* hexagonal intermetallic BaLa₂Ga₆ (P6/mmm): r2SCAN formation energy -0.70 eV/atom
* monoclinic C₃H₅N₂O₄PZn (P2₁/c): r2SCAN+rVV10 formation energy -0.92 eV/atom
* rhombohedral Zr₂PS₂ (R3̄m): r2SCAN+rVV10 formation energy -1.68 eV/atom
* CuCl5 (P2/m): r2SCAN+rVV10 formation energy -0.40 eV/atom
* monoclinic thallium dysprosium zirconium selenide Tl₂Dy₂ZrSe₆ (C2/m): r2SCAN+rVV10 formation energy -1.58 eV/atom
* ZnGa5Sn (P4/mmm): r2SCAN formation energy 0.14 eV/atom
* triclinic Na₄Cu(P₃O₉)₂·4H₂O (P1̄): r2SCAN+U formation energy -2.00 eV/atom
* monoclinic lanthanum aluminum silicide La₂Al₃Si₂ (C2/m): r2SCAN formation energy -0.50 eV/atom
* Pd14AuAl (Amm2): r2SCAN formation energy -0.15 eV/atom
* hexagonal titanium niobium gallium nitride TiNbGaN (P6̄m2): r2SCAN formation energy -1.07 eV/atom
* orthorhombic rubidium cerium bromide RbCe₂Br₇ (Cmmm): r2SCAN+U formation energy -2.17 eV/atom
* PtS2 (P63mc): r2SCAN+rVV10 formation energy -0.44 eV/atom [experiment: PtS2 (P-3m1): formation enthalpy = -26.4 kcal/mol (298 K)]